BiGeTe3 (space group #36); optB86b-vdW; crystal density: 6.50 g cm⁻³; decomposition energy (negative if stable): 13 meV per atom
Ac3N2 (space group #166); r²SCAN+rVV10; crystal density: 9.12 g cm⁻³; decomposition energy (negative if stable): 27 meV per atom; cohesion energy: 5.28 eV/atom; density of states at the Fermi level: 0.63 per eV per atom
Ti6PdGe (space group #200); DFT-r2SCAN; crystal density: 6.05 g cm⁻³; decomposition energy (negative if stable): 21 meV per atom; cohesion energy: 4.91 eV/atom; density of states at the Fermi level: 1.07 per eV per atom
CaMnC (space group P4/mmm); DFT-r2SCAN; crystal density: 3.37 g cm⁻³; decomposition energy (negative if stable): 237 meV per atom; cohesion energy: 4.23 eV/atom; density of states at the Fermi level: 0.37 per eV per atom
K4Bi3SbO12 (space group #146); DFT-r2SCAN; crystal density: 5.58 g cm⁻³; decomposition energy (negative if stable): 7 meV per atom; cohesion energy: 3.75 eV/atom
Y7Cr8O24 (space group #8); DFT-r2SCAN; crystal density: 5.54 g cm⁻³; decomposition energy (negative if stable): 36 meV per atom; cohesion energy: 6.24 eV/atom
Y4Hg3F18 (space group I-43m); DFT-r2SCAN; crystal density: 6.95 g cm⁻³; decomposition energy (negative if stable): 52 meV per atom; cohesion energy: 4.75 eV/atom
ZnBeO2 (space group #33); DFT-r2SCAN; crystal density: 4.91 g cm⁻³; decomposition energy (negative if stable): 27 meV per atom; cohesion energy: 5.02 eV/atom
tetragonal trinickel phosphide; DFT-r2SCAN; crystal density: 8.08 g cm⁻³; decomposition energy (negative if stable): -16 meV per atom; cohesion energy: 4.77 eV/atom; density of states at the Fermi level: 0.53 per eV per atom [measured: density = 7.833 g/cm³ (x-ray)]
luzonite-type In0.25Ga0.75N; DFT-r2SCAN; crystal density: 6.39 g cm⁻³; decomposition energy (negative if stable): 55 meV per atom; cohesion energy: 4.22 eV/atom
Ba2C3 (space group #58); r²SCAN+rVV10; crystal density: 5.08 g cm⁻³; cohesion energy: 5.66 eV/atom
AgScTe2 (space group #164); r²SCAN+rVV10; crystal density: 6.48 g cm⁻³; decomposition energy (negative if stable): 4 meV per atom; cohesion energy: 4.00 eV/atom
ZnAl2GeAs4 (space group Cmc21); DFT-r2SCAN; crystal density: 4.49 g cm⁻³; cohesion energy: 3.40 eV/atom
MgHfB4 (space group #191); DFT-r2SCAN; crystal density: 6.93 g cm⁻³; decomposition energy (negative if stable): 29 meV per atom; cohesion energy: 6.07 eV/atom; density of states at the Fermi level: 0.11 per eV per atom
Ca2Fe2O5 (space group Pnma); DFT-r2SCAN; crystal density: 4.07 g cm⁻³; cohesion energy: 5.50 eV/atom [measured: density = 4.02 g/cm³ (single crystal, X-ray density, X-ray diffraction)]
Ba3Pt7Au8 (space group #65); DFT-r2SCAN; crystal density: 14.93 g cm⁻³; decomposition energy (negative if stable): -7 meV per atom; cohesion energy: 4.61 eV/atom; density of states at the Fermi level: 0.32 per eV per atom
SrBeSi2S6 (space group #140); r²SCAN+rVV10; crystal density: 2.55 g cm⁻³; decomposition energy (negative if stable): 10 meV per atom; cohesion energy: 4.62 eV/atom
TiMnNi4Cu3Al5 (space group #160); DFT-r2SCAN; crystal density: 6.35 g cm⁻³; decomposition energy (negative if stable): 31 meV per atom; cohesion energy: 4.48 eV/atom; density of states at the Fermi level: 0.42 per eV per atom
RuSi31 (space group #217); DFT-r2SCAN; crystal density: 2.51 g cm⁻³; decomposition energy (negative if stable): 84 meV per atom; cohesion energy: 4.69 eV/atom
Sr2HfO4 (space group #61); DFT-r2SCAN; crystal density: 6.51 g cm⁻³; decomposition energy (negative if stable): 13 meV per atom; cohesion energy: 6.49 eV/atom
RaNiC2 (space group #91); r²SCAN+rVV10; crystal density: 5.68 g cm⁻³; decomposition energy (negative if stable): 75 meV per atom; cohesion energy: 5.49 eV/atom
BaMn3(P2O7)2 (space group P21/c); r²SCAN+U; crystal density: 3.85 g cm⁻³; decomposition energy (negative if stable): -4 meV per atom
scheelite-type NaBiMo2O8 (space group #82); r²SCAN+rVV10; crystal density: 5.89 g cm⁻³; decomposition energy (negative if stable): -39 meV per atom; cohesion energy: 5.29 eV/atom [measured: density = 5.713 g/cm³ (scheelite-type, single crystal, calculated from X-ray cell)]
ordered In0.5Al0.5Br3 (space group #146); r²SCAN+rVV10; crystal density: 4.47 g cm⁻³; decomposition energy (negative if stable): 6 meV per atom; cohesion energy: 3.03 eV/atom
MoInB (space group #63); r²SCAN+rVV10; crystal density: 8.29 g cm⁻³; decomposition energy (negative if stable): 186 meV per atom; cohesion energy: 5.16 eV/atom; density of states at the Fermi level: 0.45 per eV per atom
Sc2B3C (space group #51); DFT-r2SCAN; crystal density: 3.93 g cm⁻³; decomposition energy (negative if stable): -26 meV per atom; cohesion energy: 6.53 eV/atom; density of states at the Fermi level: 0.22 per eV per atom
CsNaSiAs2 (space group #70); DFT-r2SCAN; crystal density: 3.69 g cm⁻³; decomposition energy (negative if stable): -15 meV per atom; cohesion energy: 2.99 eV/atom
KLa3S2F6 (space group #99); DFT-r2SCAN; crystal density: 4.78 g cm⁻³; decomposition energy (negative if stable): 48 meV per atom; cohesion energy: 5.68 eV/atom
TlAgZnGeS4 (space group I-4); r²SCAN+rVV10; crystal density: 5.39 g cm⁻³; decomposition energy (negative if stable): 47 meV per atom; cohesion energy: 3.45 eV/atom
CsInSe2 (space group #10), without spin polarization; r²SCAN+rVV10; crystal density: 4.68 g cm⁻³; cohesion energy: 3.21 eV/atom
Mg16Hf15RuN32 (space group #115); r²SCANh; crystal density: 8.51 g cm⁻³
BiRh2Te3 (space group #7); DFT-r2SCAN; crystal density: 9.07 g cm⁻³; decomposition energy (negative if stable): 20 meV per atom; cohesion energy: 3.75 eV/atom; density of states at the Fermi level: 0.45 per eV per atom